gaseous SiF2(NEt2), name: (diethylamido)difluorosilicon by binary-encounter-Bethe (BEB) theory on Hartree-Fock orbitals with an ωB97M-V threshold (remark: this method missed its lab check) -> σ<sub>max</sub> (total electron-impact ionization) 16.3 Å²
gaseous Sn(OMe), name: methoxotin by binary-encounter-Bethe (BEB) theory on Hartree-Fock orbitals with an ωB97M-V threshold (remark: this method missed its lab check) -> σ<sub>max</sub> (total electron-impact ionization) 8.79 Å²
gaseous IrCp, name: (cyclopentadienyl)iridium by binary-encounter-Bethe (BEB) theory on G0W0 levels//ωB97X-D3(BJ) (remark: not checked against measurements) -> σ<sub>max</sub> (total electron-impact ionization) 21.4 Å², electron energy at the ionization cross section maximum 67 eV
gaseous GaHEt2, name: diethylhydridogallium by binary-encounter-Bethe (BEB) theory on G0W0 levels//ωB97X-D3(BJ) (remark: this method missed its lab check) -> σ<sub>max</sub> (total electron-impact ionization) 16.0 Å²
gaseous Sn(SMe)4, name: tetrakis(methanethiolato)tin by binary-encounter-Bethe (BEB) theory on G0W0 levels//ωB97X-D3(BJ) (remark: this method missed its lab check) -> σ<sub>max</sub> (total electron-impact ionization) 33.3 Å²
gaseous ScMe2(OH), name: hydroxodimethylscandium by binary-encounter-Bethe (BEB) theory on G0W0 levels//ωB97X-D3(BJ) (remark: not checked against measurements) -> σ<sub>max</sub> (total electron-impact ionization) 13.3 Å², electron energy at the ionization cross section maximum 72 eV
gaseous TeHPh, name: hydrido(phenyl)tellurium by binary-encounter-Bethe (BEB) theory on G0W0 levels//ωB97X-D3(BJ) (remark: this method missed its lab check) -> σ<sub>max</sub> (total electron-impact ionization) 20.0 Å²
gaseous PHBr2, name: dibromophosphine by binary-encounter-Bethe (BEB) theory on G0W0 levels//ωB97X-D3(BJ) (remark: this method missed its lab check) -> σ<sub>max</sub> (total electron-impact ionization) 12.7 Å²
gaseous SiMe(OMe), name: methoxo(methyl)silicon by binary-encounter-Bethe (BEB) theory on Hartree-Fock orbitals with an ωB97M-V threshold (remark: this method missed its lab check) -> σ<sub>max</sub> (total electron-impact ionization) 10.6 Å²
gaseous Ti(NCO)(OMe)3, name: (isocyanato)trimethoxotitanium by binary-encounter-Bethe (BEB) theory on G0W0 levels//ωB97X-D3(BJ) (remark: not checked against measurements) -> σ<sub>max</sub> (total electron-impact ionization) 22.7 Å², electron energy at the ionization cross section maximum 86 eV
gaseous ZnEt2(NMe3), name: diethyl(trimethylamine)zinc by binary-encounter-Bethe (BEB) theory on G0W0 levels//ωB97X-D3(BJ) (remark: this method missed its lab check) -> σ<sub>max</sub> (total electron-impact ionization) 27.3 Å²
gaseous SnMe2(tBu), name: (tert-butyl)dimethyltin by binary-encounter-Bethe (BEB) theory on G0W0 levels//ωB97X-D3(BJ) (remark: this method missed its lab check) -> σ<sub>max</sub> (total electron-impact ionization) 23.4 Å²
gaseous AlMe2(CH2SiMe3), name: dimethyl(trimethylsilylmethyl)aluminium by binary-encounter-Bethe (BEB) theory on G0W0 levels//ωB97X-D3(BJ) (remark: this method missed its lab check) -> σ<sub>max</sub> (total electron-impact ionization) 26.3 Å²
gaseous CFBr, name: bromofluoromethylene by binary-encounter-Bethe (BEB) theory on Hartree-Fock orbitals with an ωB97M-V threshold (remark: this method missed its lab check) -> σ<sub>max</sub> (total electron-impact ionization) 6.32 Å²
gaseous Sb(NEtMe)2(OH), name: bis(ethylmethylamido)(hydroxo)antimony by binary-encounter-Bethe (BEB) theory on Hartree-Fock orbitals with an ωB97M-V threshold (remark: this method missed its lab check) -> σ<sub>max</sub> (total electron-impact ionization) 26.0 Å²
gaseous GaEtCl2, name: dichloro(ethyl)gallium by binary-encounter-Bethe (BEB) theory on Hartree-Fock orbitals with an ωB97M-V threshold (remark: this method missed its lab check) -> σ<sub>max</sub> (total electron-impact ionization) 14.1 Å²
gaseous V(NMe2)2, name: bis(dimethylamido)vanadium by binary-encounter-Bethe (BEB) theory on G0W0 levels//ωB97X-D3(BJ) (remark: not checked against measurements) -> σ<sub>max</sub> (total electron-impact ionization) 22.8 Å², electron energy at the ionization cross section maximum 74 eV
gaseous BeF, name: beryllium monofluoride by binary-encounter-Bethe (BEB) theory on Hartree-Fock orbitals with an ωB97M-V threshold (remark: this method missed its lab check) -> σ<sub>max</sub> (total electron-impact ionization) 2.82 Å²
gaseous IrCp(CO)2, name: dicarbonyl(cyclopentadienyl)iridium by binary-encounter-Bethe (BEB) theory on G0W0 levels//ωB97X-D3(BJ) (remark: not checked against measurements) -> σ<sub>max</sub> (total electron-impact ionization) 24.4 Å², electron energy at the ionization cross section maximum 77 eV
gaseous SiF2Br, name: bromodifluorosilyl radical by binary-encounter-Bethe (BEB) theory on Hartree-Fock orbitals with an ωB97M-V threshold (remark: this method missed its lab check) -> σ<sub>max</sub> (total electron-impact ionization) 7.79 Å²
gaseous GeCl2Br2, name: dibromodichlorogermane by binary-encounter-Bethe (BEB) theory on G0W0 levels//ωB97X-D3(BJ) (remark: this method missed its lab check) -> σ<sub>max</sub> (total electron-impact ionization) 17.7 Å²
gaseous IrCp(CO)(SMe2), name: carbonyl(cyclopentadienyl)(dimethyl sulfide)iridium by binary-encounter-Bethe (BEB) theory on G0W0 levels//ωB97X-D3(BJ) (remark: not checked against measurements) -> σ<sub>max</sub> (total electron-impact ionization) 34.4 Å², electron energy at the ionization cross section maximum 70 eV
gaseous V(O)H3, name: trihydridooxovanadium by binary-encounter-Bethe (BEB) theory on G0W0 levels//ωB97X-D3(BJ) (remark: not checked against measurements) -> σ<sub>max</sub> (total electron-impact ionization) 6.43 Å², electron energy at the ionization cross section maximum 84 eV
gaseous CClBr2I, name: dibromochloroiodomethane by binary-encounter-Bethe (BEB) theory on G0W0 levels//ωB97X-D3(BJ) (remark: this method missed its lab check) -> σ<sub>max</sub> (total electron-impact ionization) 19.1 Å²